Computed values

Crystal  Symmetry  lab value  Method  Calculated energy gap [eV]
anatase-type SnO2  I41/amd  SnO2 (phase not stated): band gap 3.5 eV (before swift heavy ion irradiation)  HSE06 hybrid DFT  3.47